Calculated properties

r2SCAN+rVV10 gives the ligand transfer F* + Al(CH3)3 → CH3* + AlF(CH3)2, which hands CH3 to a top Ga atom (originally bonded to 5 F) on five-coordinate site of GaF3(01-12) (2.01 nm² supercell) (remark: a ligand has nearly transferred in the adsorbed state) a zero-point correction to the adsorption energy before reaction of 0.02 eV.
r2SCAN+rVV10 gives the reaction GeH2(g) + Cl* → GeH2Cl* (insertion in a surface bond) at a surface Ge atom on Cl/Ge(111) (1.25 nm² supercell) (remark: other bonds change too) a zero-point correction to the adsorption energy before reaction of 0.14 eV and a zero-point correction to the reaction energy (from the separated reactants to the product) of 0.16 eV.
r2SCAN+rVV10 gives the reaction Hf(NMe2)4 → Hf(NMe2)3* + NMe2* (dissociative adsorption) on Rh(111) surface, no adsorbates or surface termination groups (0.99 nm² supercell) (remark: r2SCAN+rVV10's magnetism here may be an artefact) a zero-point correction to the adsorption energy before reaction of 0.01 eV and a zero-point correction to the reaction energy (from the separated reactants to the product) of 0.00 eV.
r2SCAN+rVV10 predicts that the etch step Cl(g) → Cl (on the site's own Si), with the surface's Ge-Si (the named bond) parted (the first reaction of Cl• near the Si-Ge back bond of (*Ge)(*Si)SiCl2; once the site has reacted with 1 Cl2; Ge in place of one of the site's Si neighbours) on mono-Cl-terminated Si(100)-(2×1) (one Cl bonded to each dimer atom) (1.18 nm² supercell) (remark: includes the strain of a crowded layer; without the halogen atom's spin-orbit coupling) has a zero-point correction to the adsorption energy before reaction of 0.01 eV.
r2SCAN+rVV10 predicts that the reaction O-H* + TaCl5 → O-TaCl4* + HCl (first ligand exchange) on monoclinic HfO2(-111) ALD starting surface with 2.3 terminal hydroxyls and 2.3 bridging hydroxyls (OH) per nm² (1.31 nm² supercell) (remark: other bonds change too) has a zero-point correction to the adsorption energy before reaction of 0.03 eV and a zero-point correction to the reaction energy (from the separated reactants to the separated products) of -0.11 eV.
r2SCAN+rVV10 gives the ligand transfer F* + AlCl(CH3)2 → Cl* + AlF(CH3)2, which hands Cl to a top In atom (originally bonded to 6 F) on InF3(01-12) (1.17 nm² cell) a zero-point correction to the adsorption energy before reaction of 0.06 eV.
r2SCAN+rVV10 predicts that the reaction Al(CH3)3(g) → Al(CH3)2* + CH3* (dissociative adsorption) at two neighbouring top atoms (bare Si and bare Si) on 4H-SiC(0001) that is otherwise covered with H (0.98 nm² supercell) (remark: its electronic state is in doubt) has a zero-point correction to the adsorption energy before reaction of 0.00 eV and a zero-point correction to the reaction energy (from the separated reactants to the product) of 0.07 eV.
r2SCAN+rVV10 predicts that the reaction SiH4(g) → SiH3* + H* (dissociative adsorption) at the two atoms of one dimer (bare Si and bare Si) on bare Si(001)-2×1 surface with one Sb atom buried just below the reaction site (2.36 nm² supercell) has a zero-point correction to the adsorption energy before reaction of 0.04 eV and a zero-point correction to the reaction energy (from the separated reactants to the product) of 0.06 eV.
r2SCAN+rVV10 gives the ligand transfer F* + SiCl2(CH3)2 → Cl* + SiFCl(CH3)2, which hands Cl to a top Y atom (originally bonded to 8 F) on YF3(010) facet (1.66 nm² supercell) a zero-point correction to the adsorption energy before reaction of 0.02 eV and a zero-point correction to the reaction energy (from the separated reactants to the separated products) of 0.01 eV.
r2SCAN+rVV10 predicts that the reaction O-AlMe2* + H2O → O-AlMe(OH)* + CH4 (co-reactant's ligand exchange; following O-H* + AlMe3 → O-AlMe2* + CH4; the grafted Al is bonded to one O and one OH of the surface) on amorphous InGaZnO4 with 6.9 OH per nm² (1.16 nm² cell) (remark: one patch of a glass that a learned potential made) has a zero-point correction to the adsorption energy before reaction of 0.13 eV.
r2SCAN+rVV10 gives the reaction O-MoF5* + H2O → O-MoF4(OH)* + HF (co-reactant's ligand exchange; following O-H* + MoF6 → O-MoF5* + HF; the grafted Mo is bonded to one O of the surface) on hydroxylated α-Al2O3(0001), with 15.3 bridging OH per nm² (1.37 nm² cell) a zero-point correction to the adsorption energy before reaction of 0.09 eV.
r2SCAN+rVV10 gives the reaction N-SiH2I* + NH2 → N-SiH2(NH2)* + I (ligand's substitution by a radical; following N-H* + SiH2I2 → N-SiH2I* + HI; the grafted Si is bonded to one NH of the surface) on β-Si3N4(0001) surface with 6.0 NH2/nm² and 6.0 NH/nm² (cell area 1.50 nm²) a zero-point correction to the adsorption energy before reaction of 0.02 eV and a zero-point correction to the reaction energy (from the separated reactants to the separated products) of 0.18 eV.
r2SCAN+rVV10 predicts that the ligand transfer F* + BCl3 → Cl* + BFCl2, which hands Cl to a top Ga atom (originally bonded to 3 F and 2 O; already with 1 Cl in place of as many F) on fluorinated β-Ga2O3(010), with 11.6 F per nm² (1.37 nm² cell) (remark: the surface is metastable, as it has a lower form) has a zero-point correction to the adsorption energy before reaction of 0.04 eV.
r2SCAN+rVV10 gives the etch step HCl(g) → Cl (on 3 Mo) + H (on 3 Mo) (HCl breaking its H-Cl bond) on Mo(110) at zero adsorbate coverage (1.12 nm² supercell) a zero-point correction to the adsorption energy before reaction of 0.03 eV and a zero-point correction to the reaction energy (from the separated reactants to the product) of 0.02 eV.
r2SCAN+rVV10 predicts that the ligand transfer O* + Hhfac → O-H* + hfac*, which hands hfac to a top Cu atom (originally bonded to 3 O) on clean CuO(111) slab (1.39 nm² supercell) (remark: r2SCAN+rVV10 distorts this crystal's cell) has a zero-point correction to the adsorption energy before reaction of -0.01 eV and a zero-point correction to the reaction energy (from the separated reactants to the product) of 0.00 eV.
r2SCAN+rVV10 predicts that the etch step (*O)3SiF + HCl(g) → (*O)2SiClF + *OH (HCl breaking the Si-O back bond) on a-SiO2 with a free-OH surface coverage of 1.4 groups/nm² (Si site with initial bond lengths Si-F 1.58 Å and Si-O 1.63, 1.63, 1.65 Å, breaking the 1.65 Å bond, 1.45 nm² cell) (remark: one patch of a glass that a learned potential made; one site of one small amorphous model; the surface is metastable, as it has a lower form) has a zero-point correction to the adsorption energy before reaction of 0.06 eV.